cubic rubidium molybdenum selenide Rb3MoSe4 (I-43m) by TM -> highest spin moment of any atom 0.766 μ_B
(001) monoclinic potassium vanadium bromide K2VBr6 surface (C2/m), thickness t = 5.9 Å by hybrid DFT (HSE06) -> highest spin moment of any atom 1.068 μ_B
monoclinic manganese platinum selenide MnPtSe4 (C2/m), free-standing 2D crystal, 1 monolayer by DFT (r2SCAN) (remark: not the ground state) -> highest spin moment of any atom 3.333 μ_B
(010) orthorhombic silver chromium gallium fluoride Ag2CrGaF8 surface (Cmmm), thickness t = 7.6 Å by DFT (LDA) -> highest spin moment of any atom 2.972 μ_B
(010) monoclinic yttrium chromium manganese oxide Y2CrMnO6 surface (P21/c), thickness t = 5.6 Å by r2SCAN+rVV10 (remark: not the ground state) -> highest spin moment of any atom 3.261 μ_B
rhombohedral scandium cobalt tin oxide Sc2CoSnO6 (R3) by v2-sregTM -> highest spin moment of any atom 2.645 μ_B
MnCr2GeS6 (R3) by r2SCAN+rVV10 -> highest spin moment of any atom 4.326 μ_B
(11-20) rosiaite-type manganese(II) antimonate surface, thickness t = 7.8 Å by DFT (r2SCAN) -> highest spin moment of any atom 4.388 μ_B
RbVBr3 (P63/mmc) by DFT (LDA) (remark: doubtful: the moment doesn't fit the electron count, so bands are partly filled on this k-mesh) -> highest spin moment of any atom 2.341 μ_B [expt.: ordered moment = 1.53 μB (for V, neutron diffraction)]
(11-20) trigonal BaFeIO6 surface (P312), thickness t = 7.9 Å by TASK (remark: not the ground state) -> highest spin moment of any atom 3.303 μ_B
(110) fluorite neptunia surface, thickness t = 5.6 Å by DFT (r2SCAN) -> highest spin moment of any atom 3.086 μ_B
tetragonal Cl2Co2O4Sr3 (I4/mmm) by HSE12s -> highest spin moment of any atom 2.637 μ_B
FrVTe2 (C2/c), (001) surface, 8.5 Å film by hybrid DFT (HSE06) -> highest spin moment of any atom 2.268 μ_B
rhombohedral cadmium hafnium tin oxide Cd2HfSnO6 (R3), Bi substituting for Sn (Bi_Sn), 1 of 4 replaced by DFT (r2SCAN) -> highest spin moment of any atom 0.148 μ_B
tetragonal intermetallic MgCe2Cu2 (P4/mbm) by MGGAC (remark: doubtful: the cells may be in different spin or electronic states, so their differences needn't come from the stated change) -> highest spin moment of any atom 0.853 μ_B
trigonal thallium manganese aluminum fluoride TlMnAlF6 (P312) by DFT-PBEsol -> highest spin moment of any atom 4.353 μ_B